1. PbSnO2 (space group P4mm): MACE-MPA-0 (machine-learned potential) (remark: doubtful: it includes the strain energy of another functional's geometry) formation energy per atom -1.3 eV atom⁻¹
2. ordered SnS1.5Se0.5, neutral Se vacancy (V(Se)) in a sheet, 36-atom cell: DFT-r2SCAN calculated largest gap near EF 0.925 eV, calculated gap between the highest occupied and lowest unoccupied levels 0.925 eV
3. SiC3 (11-20) surface (space group R3m), 8.5 Å film: PBE+D3(BJ) calculated energy gap 0.0 eV
4. Mg3SSe2 (space group P-3m1), (10-10) surface, 13.1 Å film: LAK electron affinity 3.5 eV
5. InAl2P3 (11-20) surface (space group P3m1), 4.0 Å film: DFT-PBEsol electron affinity 3.8 eV
6. α-TiCl3 (space group R-3), sheet, 2 layers: DFT (LDA) work function Φ 5.4 eV
7. Ge4Si3C (space group R3m), As-on-Ge substitution (As(Ge)) (site 2 of 4), 1 in 16: DFT-PBEsol average DOS within approximately ±0.4 eV of the Fermi level 0.136 states/eV per atom
8. LaCu2Si2 (space group I4/mmm): DFT-PBE average DOS within approximately ±0.2 eV of the Fermi level 0.278 states/eV per atom